hydroxylated (-111) surface of monoclinic HfO2 with 2.3 terminal and 2.3 bridging OH groups per nm², surface Hf atom (bonded to 6 O, and to N of the adsorbate; 1.8 Å below the adsorbate-free surface's top heavy atom; one of 2 alike) beside the adsorbed product of the step O-H* + HfCp(NMe2)3 → O-Hf(C5H5)(NMe2)2* + HNMe2, adsorbed at an areal density of 0.76/nm² by r²SCAN ΔSCF on r²SCAN+rVV10 geometries (remark: its lab check passed, but had no case like this; its calibration, in a metal, may not carry over; the product may have lower forms; less sure for a transition metal in a compound) => core-level Hf 4f7/2 binding energy (from the vacuum level of the adsorbate-free surface, calibrated to one measured line) 21.33 eV
α-cristobalite SiO2 (101) with silanol number α_OH = 4.9 nm⁻² (single silanols), Hf atom (in C4H11HfO3; bonded to 3 O, and to 2 O of the surface) of the adsorbed product of the step O-Hf(OEt)3* + H2O → O-Hf(OH)(OEt)2* + EtOH (earlier: Hf(OEt)4 monomer binds at O-H and loses OEt as EtOH), adsorbed at an areal density of 0.61/nm² by PBEsol ΔSCF on r²SCAN+rVV10 geometries (remark: its lab check passed, but had no case like this; its calibration, in a metal, may not carry over; the product may have lower forms; less sure for a transition metal in a compound) => core-level Hf 4f7/2 binding energy (from the vacuum level of the adsorbate-free surface, calibrated to one measured line) 21.91 eV